DFT results

CrIr₃ [P6₃/mmc] by r2SCAN with spin–orbit coupling -> magnetocrystalline anisotropy coefficient -1.62 MJ/m³, magneto-crystalline anisotropy energy E_MCA -0.55 meV per magnetic atom, spin magnetization μ₀M 0.20 T
Li₂LaNpO₆ [R-3] by DFT (r2SCAN) -> Np 5f orbital occupancy per atom 3.5, centroid of the occupied Np 5f PDOS (E_VBM = 0) -1.87 eV, O 2p orbital occupancy per atom 4.7, centroid of the occupied O 2p PDOS (E_VBM = 0) -1.82 eV
La₂YZn₂Ga₂ [R-3m] by DFT (r2SCAN) -> electric field gradient (EFG) V_zz at zinc nuclei 5.00 ×10²¹ V/m², electric field gradient asymmetry η at the zinc nucleus 0.00, Zn quadrupolar coupling magnitude 14.7 MHz, highest Zn NQR frequency 4.42 MHz, electric field gradient (EFG) V_zz at gallium nuclei 1.90 ×10²¹ V/m², electric field gradient asymmetry η at the gallium nucleus 0.00
La₄Sn [Imma] by DFT (r2SCAN) -> unscreened Drude ħω_p 2.51 eV, minimum unscreened plasma energy over polarizations 2.07 eV, lowest plasmon frequency 10.02 eV, plasmonic FOM (−Re ε/Im ε) at 633 nm 0.35, total solar absorptance of an opaque surface 35 %, luminous transmittance of a 10 nm thick film 22 %
C₃H₁₄FInN₂O₆P₂ [P-1] by r2SCAN+rVV10 -> ΔE_f -0.99 eV atom⁻¹
Na₃LiPa₂Te₆ [C2/m] by r2SCAN+rVV10 -> average volume per atom 31.5 A^3/atom
FePuF₆ [P-1] by r2SCAN+U -> nearest-neighbour bond length d(Fe–F) 1.99 Å, nearest-neighbour bond length d(Pu–F) 2.20 Å
GdTbAg₂Se₄ [Cmm2] by DFT (r2SCAN) -> electron effective mass along [001] 0.35 m0, electron effective mass along b 0.42 m0, effective electron mass in the a direction 0.45 m0
Rb2TeI4 [I4/mmm] by r2SCAN+rVV10 -> average volume per atom 45.8 A^3/atom
NbMn2Ni9 [P4/mmm] by DFT (r2SCAN) -> ρλ along the worst axis 31.5 ×10⁻¹⁶ Ω m², spin polarization of the current 20 %
Sr₂MnZn₃Ge₄ [P-4m2] by DFT (r2SCAN) -> plasma frequency ω_p 4.24 eV, rms band velocity at the Fermi level 9.94 ×10⁵ m/s, ρ_0λ product 30.8 ×10⁻¹⁶ Ω m², lowest Drude plasma frequency 0.41 eV, highest plasma frequency ω_p in any direction 5.18 eV, product of bulk resistivity and mean free path (ρ_0λ) along the optimal axis 20.7 ×10⁻¹⁶ Ω m²
MnFe2F8 [I-42m] by r2SCAN+U -> effective hole mass parallel to the ab plane 20 m0
In₆GaSn [P-1] by DFT (r2SCAN) -> density of states at the Fermi energy 0.42 per eV per atom
PrBS₃ [Pna2₁] by DFT (r2SCAN) -> splitting of the top two valence bands 0.00 eV
C₁₂H₁₂CdI₂N₂ [C2/c] by r2SCAN+rVV10 -> nearest-neighbour bond length d(H–C) 1.08 Å, nearest-neighbour bond length d(N–C) 1.33 Å, distance between nearest carbon atoms 1.38 Å, nearest-neighbour bond length d(N–Cd) 2.35 Å, nearest-neighbour bond length d(Cd–I) 2.88 Å
C6H6N4Ni [Pbcn] by r2SCAN+rVV10 -> Ni 3d orbital occupancy per atom 8.5, centroid of the occupied Ni 3d PDOS (E_VBM = 0) -0.89 eV, C 2p orbital occupancy per atom 2.7, centroid of the occupied C 2p PDOS (E_VBM = 0) -5.38 eV, N 2p orbital occupancy per atom 3.6, centroid of the occupied N 2p PDOS (E_VBM = 0) -5.31 eV
LaPdSn3 [Pmn21] by DFT (r2SCAN) -> Pd quadrupolar coupling magnitude 69.6 MHz, highest Pd NQR frequency 20.9 MHz
Ca₃C₃Br₂ [Cmcm] by DFT (r2SCAN) -> mean Bader atomic volume of calcium 13.6 Å³, mean Bader atomic volume of carbon 17.4 Å³, mean Bader atomic volume of bromine 33.1 Å³
CuAlI₂Br₂ [C2] by r2SCAN+rVV10 -> E_hull 26 meV/atom, atomization energy per atom 3.05 eV atom⁻¹, crystallographic density D_x 4.35 g/cm^3, spin-orbit-corrected formation energy per atom -0.753 eV atom⁻¹
TaMo₉ [P2₁/m] by DFT (r2SCAN) -> calculated E_gap 0.00 eV
TlCdGaF₆ [Imma] by DFT (r2SCAN) -> Tl 6s orbital occupancy per atom 1.9, centroid of the occupied Tl 6s PDOS (E_VBM = 0) -1.28 eV, Tl 6p orbital occupancy per atom 0.3, centroid of the occupied Tl 6p PDOS (E_VBM = 0) -2.36 eV, Cd 4d orbital occupancy per atom 10, centroid of the occupied Cd 4d PDOS (E_VBM = 0) -5.40 eV
La₂SiO₄Se [Pbcm] by hybrid DFT (HSE06) -> calculated E_gap 3.75 eV
BS [R3m] by r2SCAN+rVV10 -> conduction-band effective mass 0.43 m0
TiMo₂Sn [Ama2] by DFT (r2SCAN) -> elastic constant C11 367 GPa, elastic constant C12 109 GPa, elastic constant C13 112 GPa, elastic constant C22 305 GPa, elastic constant C23 163 GPa, elastic constant C33 308 GPa